Mg10TlCd (space group C2) was studied in r²SCAN, where its average of the 12 shortest interatomic distances from the Cd site equals 3.138 Å.